DFT results

* MgXe2 [P4/nmm]: r2SCAN+rVV10 imaginary part of the interband dielectric function at 3 eV 3.0, imaginary part of the interband dielectric function at 5 eV 0.14
* HfRu5Ga4 [P4/mmm]: r2SCAN meta-GGA imaginary part of the interband dielectric function at 3 eV 16, imaginary part of the interband dielectric function at 5 eV 8.5
* La6RhIr2Au [R3]: r2SCAN meta-GGA imaginary part of the interband dielectric function at 3 eV 14, imaginary part of the interband dielectric function at 5 eV 7.2
* W2FePt [P4/mmm]: r2SCAN meta-GGA imaginary part of the interband dielectric function at 3 eV 23, imaginary part of the interband dielectric function at 5 eV 12